First-principles data

We ran r2SCAN molecular dynamics on one impact of a neutral 25 eV Xe atom on bare (110) face of Mo (launched straight down at a 0 K slab, toward a spot 0.1 Å from the highest Mo atom, on a line 0.10 Å from a top Mo and 1.47 Å from another Mo 2.1 Å below the top, depths counted down from the highest host atom, negative values lying above it) (remark: one trajectory, not a mean) and found that its nearest-neighbor distance d_NN of the projectile at 1.3 fs is 4.57 Å, its nearest-neighbor distance d_NN of the projectile at 11.6 fs is 3.95 Å, its nearest-neighbor distance d_NN of the projectile at 22.3 fs is 3.30 Å, its nearest-neighbor distance d_NN of the projectile at 33 fs is 2.65 Å, its nearest-neighbor distance d_NN of the projectile at 44.2 fs is 2.03 Å and its nearest-neighbor distance d_NN of the projectile at 52.2 fs is 1.86 Å.
When one impact of a neutral 15 eV Ar atom on Cl/Si(100) at a coverage of 10.2 atoms/nm² (starting from the clean p(2×2) buckled-dimer surface) (incident along the surface normal, aim point 0.1 Å from the topmost Si, trajectory 1.85 Å from Cl (1.0 Å above the top) and 0.10 Å from a top Si, T = 0 K, depth measured down from the topmost host atom (negative above)) is calculated with r2SCAN molecular dynamics (remark: one trajectory, not a mean), the nearest-neighbor distance d_NN of the projectile at 1.3 fs is 3.69 Å, the nearest-neighbor distance d_NN of the projectile at 8.9 fs is 3.14 Å, the nearest-neighbor distance d_NN of the projectile at 16.7 fs is 2.65 Å, the nearest-neighbor distance d_NN of the projectile at 24.9 fs is 2.30 Å, the nearest-neighbor distance d_NN of the projectile at 35.9 fs is 1.80 Å and the nearest-neighbor distance d_NN of the projectile at 38.4 fs is 1.79 Å.
We ran r2SCAN molecular dynamics on one impact of a neutral 5 eV F atom on reconstructed a-SiO2 surface with F (normal incidence, impact parameters 0.56 Å to F (1.4 Å deep) and 0.92 Å to Si (2.3 Å deep), slab at 0 K, depth measured from the topmost host atom, positive inward) (remark: one trajectory, not a mean; a learned potential made the glass) and found that its nearest-neighbor distance d_NN of the projectile at 88.6 fs is 1.68 Å, its nearest-neighbor distance d_NN of the projectile at 112.6 fs is 1.52 Å, its nearest-neighbor distance d_NN of the projectile at 154.5 fs is 1.60 Å and its nearest-neighbor distance d_NN of the projectile at 196.5 fs is 1.67 Å.
We ran r2SCAN molecular dynamics on one impact of a neutral 50 eV Ar atom on Cl-terminated Si0.5Ge0.5(100)-(2×1) (one Cl per dimer atom) (normal incidence, aimed 0.1 Å from the highest atom (Cl), path passing 0.10 Å from Cl 2.0 Å above the top and 0.75 Å from Ge at the top, slab at 0 K, depth below the host's highest atom (negative above)) (remark: one trajectory, not a mean) and found that its nearest-neighbor distance d_NN of the projectile at 46.7 fs is 3.43 Å, its nearest-neighbor distance d_NN of the projectile at 71 fs is 3.48 Å, its nearest-neighbor distance d_NN of the projectile at 94.2 fs is 3.46 Å, its nearest-neighbor distance d_NN of the projectile at 117.7 fs is 3.59 Å and its nearest-neighbor distance d_NN of the projectile at 141 fs is 3.82 Å.
We ran r2SCAN molecular dynamics on one impact of a neutral 50 eV Ar atom on fluorinated (-111) surface of monoclinic HfO2 with 18.3 fluorine atoms per square nanometer (angle of incidence 75° (normal = 0°), 1.62 Å from F 0.6 Å above the top and 1.93 Å from F 1.8 Å above the top, 0 K, depth below the topmost host atom, negative for positions above it) (remark: one trajectory, not a mean) and found that its nearest-neighbor distance d_NN of the projectile at 25.9 fs is 2.39 Å, its nearest-neighbor distance d_NN of the projectile at 30.1 fs is 2.31 Å, its nearest-neighbor distance d_NN of the projectile at 51.8 fs is 2.34 Å, its nearest-neighbor distance d_NN of the projectile at 70.3 fs is 1.64 Å, its nearest-neighbor distance d_NN of the projectile at 88.8 fs is 2.40 Å and its nearest-neighbor distance d_NN of the projectile at 113 fs is 3.59 Å.
When one impact of a neutral 15 eV Ar atom on initially bare W(110), after adding 14.2 O per nm² (incident along the normal, aimed at a point 0.1 Å from the highest atom, which is O, on a line that passes 0.11 Å from O 1.2 Å above the top and 1.60 Å from W at the top, slab at 0 K, depths below the host's highest atom, negative above it) is calculated with r2SCAN molecular dynamics (remark: one trajectory, not a mean), the nearest-neighbor distance d_NN of the projectile at 1.3 fs is 3.34 Å, the nearest-neighbor distance d_NN of the projectile at 8.9 fs is 2.70 Å, the nearest-neighbor distance d_NN of the projectile at 16.6 fs is 2.08 Å, the nearest-neighbor distance d_NN of the projectile at 26.3 fs is 1.69 Å, the nearest-neighbor distance d_NN of the projectile at 28.1 fs is 1.70 Å and the nearest-neighbor distance d_NN of the projectile at 67.9 fs is 2.22 Å.
We ran r2SCAN molecular dynamics on one impact of a neutral 15 eV Ar atom on monolayer of WS2 (incident along the normal, aimed at a point 0.1 Å from the middle of the widest gap between the top atoms, on a line that passes 1.73 Å from S at the top and 1.87 Å from S at the top, slab at 0 K, depths below the host's highest atom, negative above it) (remark: one trajectory, not a mean) and found that its nearest-neighbor distance d_NN of the projectile at 72.1 fs is 2.36 Å, its nearest-neighbor distance d_NN of the projectile at 86 fs is 2.61 Å, its nearest-neighbor distance d_NN of the projectile at 96.9 fs is 3.09 Å and its nearest-neighbor distance d_NN of the projectile at 107.2 fs is 3.69 Å.